| Compound | System | Method | Remark | Lowest segregation energy relative to the same kind of site in bulk RuAl (negative if bound) [eV] |
|---|---|---|---|---|
| Σ9 (221)[1-10] symmetric tilt CSL boundary in a bicrystal of CsCl-type RuAl with hydrogen in interstitial boundary sites | 1.25 at/nm² of solute | RPBE | not checked against measurements | -0.39 |